First-principles data

At the r2SCAN level, CuAs2 (P21/c) (temperature: 300) shows a lattice thermal conductivity in its best direction at 300 K by the Boltzmann equation in r2SCAN of 2.60 W/(m K), a mean lattice thermal conductivity with one isotope of each element at 300 K by the Boltzmann equation in r2SCAN of 2.25 W/(m K), a share of the heat-carrying phonons' scattering that is by four-phonon collisions at 300 K by the Boltzmann equation in r2SCAN of 10.7 %, a free path beyond which half of the heat is carried at 300 K by the Boltzmann equation in r2SCAN of 45.8 nm, a lattice thermal conductivity along a at 300 K by the Boltzmann equation in r2SCAN of 2.33 W/(m K) and a lattice thermal conductivity along b at 300 K by the Boltzmann equation in r2SCAN of 2.24 W/(m K). According to r2SCAN, BeAl$_{2}$GeN$_{4}$ (Pmn2$_{1}$) (temperature: 300) has a lattice thermal conductivity in its best direction at 300 K by the Boltzmann equation in r2SCAN of 79.72 W/(m K), a mean lattice thermal conductivity with one isotope of each element at 300 K by the Boltzmann equation in r2SCAN of 85.02 W/(m K), a share of the heat-carrying phonons' scattering that is by four-phonon collisions at 300 K by the Boltzmann equation in r2SCAN of 1.4 %, a free path beyond which half of the heat is carried at 300 K by the Boltzmann equation in r2SCAN of 311.6 nm, a lattice thermal conductivity along a at 300 K by the Boltzmann equation in r2SCAN of 79.72 W/(m K) and a lattice thermal conductivity along b at 300 K by the Boltzmann equation in r2SCAN of 75.64 W/(m K). At the r2SCAN+rVV10 level, MgVS$_{2}$ (R$\bar{3}$m) (temperature: 300) (remark: without scattering by spins) shows a lattice thermal conductivity in its best direction at 300 K by the Boltzmann equation in r2SCAN of 12.42 W/(m K), a mean lattice thermal conductivity with one isotope of each element at 300 K by the Boltzmann equation in r2SCAN of 12.68 W/(m K), a lattice thermal conductivity along a at 300 K by the Boltzmann equation in r2SCAN of 12.42 W/(m K), a lattice thermal conductivity along b at 300 K by the Boltzmann equation in r2SCAN of 12.42 W/(m K) and a lattice thermal conductivity along c at 300 K by the Boltzmann equation in r2SCAN of 12.24 W/(m K). According to r2SCAN+rVV10, CuAuWTe$_{4}$ (Ama2) has a lattice thermal conductivity in its best direction at 300 K by the Boltzmann equation in r2SCAN of 2.55 W/(m K).